DFT results

When Ta at the symmetric Σ11 (113)[1-10] tilt GB in face-centered cubic Rh (1.19 solute atoms per nm²) is calculated with GGA-PBEsol (remark: the same calculation in r2SCAN missed its lab check; the solute's site lies off the boundary plane), the segregation energy from its most stable site in bulk Rh (negative if bound) (most stable site) is -0.04 eV.